DFT results

Task: estimate the DFT (PBEsol) result for tetragonal ordered SnTe0.5S0.5 (P4/mmm).
Answer: volume 28.2 Å³ per atom